Simulation summary

[transition-state theory on rev-vdW-DF2//r2SCAN+rVV10] clean (0001) facet of Ru, reaction RuO4 → RuO3* + O* at a full inhibitor layer of N,N-dimethylaniline (bound by PhNMe2 → C8H10N* + ½ H2; 1.9 per nm²), 10 Pa gas pressure, 1.57 nm² cell (remark: not checked against measurements; from a constrained structure, not a true saddle; its electronic state is in doubt; other bonds change too; the inhibitors move aside, over an unknown barrier; with estimated vibrations): Arrhenius activation energy of the reaction from the adsorbed state at 250 °C = 0.14 eV, lg(k/s⁻¹) for the reaction starting from the adsorbed state, 250 °C = 11.9, log10 of the backward rate constant (s⁻¹) at 250 °C = -0.6
[r2SCAN] a-InGaZnO₄ at a low density of 5.53 g/cm³, Zn atom (bonded to 4 O; 3.67 Å from the defect) at an O vacancy (charge +2; the missing O was bonded to 3 In; nearest metals In at 2.3 Å, In at 2.4 Å, In at 3.0 Å, Ga at 3.5 Å and In at 3.6 Å) (remark: not checked against measurements; a learned potential made the glass; includes a lasting rearrangement of the glass; without the cell's charged background, about 0.2 eV higher per unit of positive charge; with the core hole its sign may differ): initial-state Zn 1s binding energy relative to the average for zinc in the defect-free film = 0.06 eV, initial-state zinc 1s core-electron binding energy minus that of the same atom without the defect = -0.18 eV
[HSE06-D3(BJ)//r2SCAN+rVV10] α-cristobalite SiO₂(101) with 4.9 Q3 silanols (single Si-OH) per nm², reaction O-SiMe3* + MgCp2 → O-Mg(C5H5)* + Si(C5H5)Me3 (inhibitor's displacement; following O-H* + SiMe3(NMe2) → O-SiMe3* + HNMe2; the grafted Si is bonded to one O of the surface), slab model with a 1.63 nm² lateral cell (remark: not checked against measurements): Ea (relative to the adsorbed state) = 2.46 eV, ETS relative to separated reactants = 1.55 eV, energy barrier of the reverse surface reaction, from adsorbed products = 1.88 eV, effective energy barrier including the desorption step (largest climb from any state to any later state) = 2.46 eV
[HSE06] m-HfO₂, Zr_Hf, energetically preferred configuration in each charge state (remark: not checked against measurements): minimum principal component of the elastic dipole tensor for q = 0 (positive = expansive) = 0.2 eV, intermediate eigenvalue of the elastic dipole tensor in charge state 0 (positive for lattice expansion) = 0.5 eV, largest eigenvalue of the defect force-dipole tensor at charge 0 (positive when the defect expands the lattice) = 0.8 eV
[PBEsol] Si at the Σ3 (112)[1-10] symmetric tilt grain boundary in bcc Mo, one solute atom per 0.73 nm² (remark: only its sign in r2SCAN was checked against measurements): change in ideal work of separation per segregant atom, Rice-Wang thermodynamic model, segregant remaining at its as-fractured site (negative if embrittling) = -1.13 eV